According to GLLB-SC, Y4AsO4Cl (space group No. 10) (+0.5% axial strain in the [010] direction) has a calculated Eg (direct) of 2.595 eV.